Calculated properties

We ran DD-PBE0 on HSE06 geometries on W on Si's site in diamond cubic Si [Fd-3m] (charge 0, spin 1, about Td symmetry, nucleus: Si with 3 Si at 2.36 Å and 1 W at 2.45 Å, 2.45 Å from the atom with the most spin, mean of 4 alike) (remark: the isotropic part lacks core polarization) and found that its ²⁹Si isotropic hf coupling (Axx + Ayy + Azz)/3 is 28.2 MHz and its silicon-29 dipolar hyperfine coupling constant (A∥ − A_iso)/2 is 0.86 MHz.